First-principles data

r2SCAN+rVV10 predicts that a surface Cu atom (bonded to 9 Cu, and to Si of the adsorbate; level with the adsorbate-free surface's top heavy atom; one of 2 alike) beside intact adsorbed SiH3 on pristine Cu(111) (at a coverage of 1.14/nm²) has a length of the shortest copper–copper bond of 2.49 Å, a longest Cu-Cu bond distance of 2.58 Å and a d(Cu–Si_ads) of 2.44 Å.